[MACE-MPA-0 (machine-learned potential)] V4FeZn (space group P4/mmm): C44 = 76.83 GPa, VRH Poisson's ratio = 0.350, longitudinal wave velocity of the polycrystalline aggregate = 6.296 km s⁻¹, polycrystalline transverse sound velocity = 3.025 km s⁻¹, Debye characteristic temperature from elastic data = 425.9 K
[r²SCAN+D3(BJ)] SeS2 (space group Pa-3): heat of formation = 0.49 eV per atom
[HSE06+BSE] BeZn3Se4 (space group P-43m), -1.5% uniaxial strain along [001]: 589 nm refractive index with excitonic contributions included = 2.839
[HSE] BaCaAl₄Se₄Te₄ (space group C222), ε_[010] = +0.75%, uniaxial: calculated bandgap energy = 2.86 eV
[GGA-PBEsol] FePt₃ (space group I4/mmm), (001) biaxial strain, ε_∥ = +1.5%, ε_⊥ = 0 (remark: doubtful): MAE (positive for easy axis) = -0.194 meV atom⁻¹, K_u = -2.110 MJ/m³, local orbital moment on the most magnetic species = 0.092 Bohr magnetons [expt.: FePt3 (chemically disordered, Fm-3m): magnetic anisotropy constant 0.006 MJ/m³ (film, uniaxial Ku, disordered by ion irradiation)]
[r²SCAN+D4] InGa₃Al₃As₇ (space group R3m), (0001) biaxial strain, ε_∥ = -2.25%, ε_⊥ = 0: hole effective mass (harmonic mean over directions) = 0.276 m₀, energy difference ΔE with respect to the unstrained lattice = 14.10 meV atom⁻¹, mean biaxial stress (tension positive) = -4.521 GPa
[rSCAN] AgBi₂S₃Cl (space group P2₁/m), (001) plane strained biaxially by -1%: electron band mass = 0.33 m₀
[LAK] ordered W₁.₅Mo₁.₅Pt (space group P4̄m2), (001) plane strained biaxially by +1.2%: calculated bandgap energy = 0.00 eV
[r²SCAN] Ba₂TlPCl₂ (space group P6̄m2), ε_[11̄00] = -1.5%, uniaxial: energy difference ΔE with respect to the unstrained lattice = 0.843 meV atom⁻¹, σ_uniaxial (tensile > 0) = -0.452 GPa
[rVV10] carbon dioxide (space group Pbcn), 6 GPa: electron band mass = 0.87 m₀
[HSE] CsCl-type MnRh, ↑↑↓ (remark: doubtful): E − E(FM start) = -47.27 meV per Mn atom
[HSE06+D3(BJ)] C10H8ClN3 (space group P-1): heat of formation = -0.04 eV per atom
[DFT-LDA] CaMnRuSi₂ (space group I4̄m2), parallel spins: volume per atom = 15.8 A^3/atom
[r²SCAN] In₄Al₂Sb₃As₃ (space group P4̄m2), (001) plane strained biaxially by -2.4%: volume per atom = 29.0 A^3/atom
[DFT-LDA] MgCa (space group Pm3̄m): longitudinal wave velocity of the polycrystalline aggregate = 5.167 km s⁻¹, polycrystalline transverse sound velocity = 2.902 km s⁻¹, Debye characteristic temperature from elastic data = 313.4 K
[r²SCAN] β-cristobalite silicon(IV) oxide (space group I4̄2d), [100]–[001] shear strain: +4.5%: electron band mass = 0.55 m₀ [expt.: SiO2 (amorphous): electron mass 0.5 m_e (film, tunnelling effective mass, thermally grown thin oxide, Fowler-Nordheim tunnelling)]
[TASK] C8H6N2S6 (space group P21/c): electron band mass = 0.81 m₀
[GGA-PBEsol] Sc₄O₃ (space group I4/mmm): volume per atom = 12.5 A^3/atom
[GGA-PBEsol] TiFe₂In (space group P4/mmm): lowest zone-centre optic mode frequency (negative when imaginary) = 117.7 cm⁻¹
[r²SCAN] Hf₂Pd₂GaBi (space group P4̄m2): C33 = 189.1 GPa, C44 = 63.86 GPa, VRH Poisson's ratio = 0.316, longitudinal wave velocity of the polycrystalline aggregate = 4.230 km s⁻¹, polycrystalline transverse sound velocity = 2.193 km s⁻¹, Debye characteristic temperature from elastic data = 266.4 K
[HSE] CeFeGe₂ (space group Cmcm): heat of formation = -0.19 eV per atom
[r²SCAN] AgCu3 (space group Pmmn): calculated bandgap energy = 0.00 eV
[DD-r²SCANH] CSe (space group P2₁3): calculated bandgap energy = 5.75 eV
[optB86b-vdW] PtPd₃P (space group C2/m): calculated bandgap energy = 0.00 eV